| Formula | Space group | System | experiment | Method | Remark | Result |
|---|---|---|---|---|---|---|
| CsClF6 | R-3, rhombohedral | +0.8% equibiaxial strain in (0001) | - | r2SCAN+D3(BJ)-ATM | - | ΔE vs. the undeformed cell 0.265 meV/atom; average in-plane stress (tensile positive) 0.302 GPa |
| CaAgZn2Al | Imm2 | - | - | vdW-DF3-opt2 | - | near-Fermi-level density of states (DOS, window half-width ≈ 0.2 eV) 0.502 states/eV per atom |
| InScO3 | Imma | - | - | MACE-MPA-0 (machine-learned potential) | - | mean atomic volume 12.7 Å3/atom |
| alpha-AgGaO2 | R-3m | - | - | r2SCAN | - | max. Γ phonon freq. (computed cell) 670.4 cm-1 |
| HfCo2Au | P4/mmm, tetragonal | - | - | r2SCAN | - | near-Fermi-level density of states (DOS, window half-width ≈ 0.2 eV) 0.313 states/eV per atom; average band velocity magnitude at EF 3.456 10⁵ m/s; spin polarization near the Fermi level -61.86 %; maximum local spin moment 0.769 μB |
| LaMo5 | P4/mmm | - | - | PBEsol | without LO-TO splitting | highest phonon wavenumber at q = 0 (without LO–TO splitting) 246 cm-1 |
| BaSr3AsBiO | I4mm, tetragonal | - | - | SevenNet-l3i5 (machine-learned potential) | - | C44 16.03 GPa; max. Γ phonon freq. (computed cell) 294.6 cm-1; alloy formation enthalpy from the I4mm parent compounds Sr4AsBiO and Ba4AsBiO -9.163 meV/atom; Poisson's ratio (Voigt–Reuss–Hill average) 0.285; longitudinal sound velocity vl (polycrystalline) 3.399 km s⁻¹; transverse sound velocity vt of the polycrystalline aggregate 1.863 km s⁻¹ |
| K | Im-3m | +1% biaxial strain in the (001) plane | unstrained K (Im-3m): plasma energy = 3.84 eV (300 K, extrapolated from infrared, Drude fit from infrared), plasma energy = 3.9 eV | r2SCAN | - | near-Fermi-level density of states (DOS, window half-width ≈ 0.2 eV) 0.710 states/eV per atom; average band velocity magnitude at EF 8.881 10⁵ m/s; unscreened plasma energy averaged over polarisation directions 4.231 eV; in-plane Drude plasma frequency 4.234 eV; intraband plasma frequency ωp (E ∥ c) 4.227 eV; orientation-averaged ρλ product 23.01 10⁻¹⁶ Ω m² |
| CsKMg2Sb2 | P4mm, tetragonal | - | - | PET-OMat-S+D3(BJ) (machine-learned potential) | - | lowest zone-center optical phonon frequency (negative if imaginary) 61.24 cm-1 |
| KTlS | P3m1, trigonal | - | - | r2SCAN | - | enthalpy of formation -0.88 eV/atom |
| CoNiHg2 | P4/mmm | - | - | LDA | not the ground state; doubtful: it relaxed to a cell whose proportions differ from the given one's by over 8% | enthalpy of formation 0.25 eV/atom |
| NbPO5 | P4/nmm, tetragonal | - | - | r2SCAN+D3(BJ)-ATM | - | calculated smallest direct gap 4.022 eV |
| LaMoN3 | Ama2, orthorhombic | - | - | PBEsol | - | enthalpy of formation -0.98 eV/atom |
| TaAu | P4/mmm, tetragonal | - | - | HSE12 | - | calculated E_gap 0.00 eV |
| BaSrS2O8 | R-3, rhombohedral | - | - | MS-PBEl | - | conduction-band effective mass 0.49 m0 |
| SrW2O6 | C2/m | -1% biaxial strain in the (001) plane | - | HSE06 | - | calculated E_gap 2.56 eV |